Within PBE, Eu4CdS5 [I4/m] is found to have a magnetic moment of 2.74 μB per atom.

B2 lanthanum monotelluride was studied in r2SCAN+rVV10, where its largest atomic moment equals 0.39 μB, its magnetisation equals 0.14 T, its size of the spin polarisation at Fermi level equals 1 % and its lead of parallel spins over the best other order equals 5 meV per magnetic atom.

CuFe2O2F4 [P21/c] was studied in a study of an altermagnet's splitting in HSE06 (with r2SCAN+rVV10's k-mesh correction) (remark: from a coarse k-mesh), where its mean altermagnetic splitting in HSE06 equals 0.050 eV.

FeTaCl8 [Cmcm] was studied in r2SCAN+U+rVV10, where its formation energy equals -1.32 eV per atom.